Within r2SCAN meta-GGA, BaIrO<sub>2</sub> (Cmcm) (remark: the magnetic order is undecided) is found to have a highest magnetic moment on any atom of 0.16 μ_B, a μ<sub>0M</sub> of 0.06 T, a spin polarization ratio at the Fermi energy (absolute value) of 16 % and an energy change from FM to the most stable non-FM ordering of -1 meV per magnetic atom.
Nb<sub>2</sub>MnFeSi<sub>2</sub> (P2<sub>1</sub>/m) was studied in r2SCAN meta-GGA, where its G-modulus equals 110 GPa and its elastic modulus equals 275 GPa.
Within HSEsol, Zn2ZrTiN4 (P1) is found to have a mean atomic volume of 11.2 Å^3/atom.
SrLaNiO<sub>4</sub> (Cmcm) was studied in r2SCAN meta-GGA, where its magnetic moment per atom equals 0.00 Bohr magnetons per atom.